polar orthorhombic HfO2 (space group Pca2_1), Al-F pair (Al_Hf–F_O), charge -1, spin 1/2, on the O site with 3 Hf at a mean 2.10 Å, about C1 symmetry, nucleus: Hf with 7 O at 2.05 to 2.23 Å, 3.42 Å from the atom with the most spin / DD-PBE0 on HSE06 geometries (remark: this charge is never the stable one; the electron may be partly the host's own) / net spin on the atom (in its Voronoi cell): 0.020 electrons
4H-SiC, vanadium replacing Si, 4H polytype, charge -1, spin 1, on the quasi-cubic site of Si, about C3v symmetry, nucleus: Si with 4 C at 1.84 to 1.90 Å, 3.09 Å from the atom with the most spin, mean of 6 alike / HSE06 / net spin on the atom (in its Voronoi cell): 0.009 electrons / net s spin on the atom (in its PAW sphere): 0.003 electrons / net p spin on the atom (in its PAW sphere): 0.005 electrons